Computed values

monoclinic zirconia (#14), Hf-on-Zr substitution complexed with a Mg-on-Zr substitution, charge -1, spin 1/2, about C1 symmetry, nucleus: Zr with 7 O at 2.03 to 2.25 Å, 2.2 Å from the atom with the most spin; PBEsol on HSE06 geometries (remark: this charge is never the stable one); ⁹¹Zr nuclear quadrupole coupling constant (NQCC) 12.4 MHz; integrated spin magnetization in the atom's Voronoi volume -0.012 electrons